{"compound": "monoclinic CsVAs2O7", "space_group": "C2", "system": "biaxially strained by +1.5% in the (010) plane", "method": "HSE06", "computed E_gap [eV]": 3.31}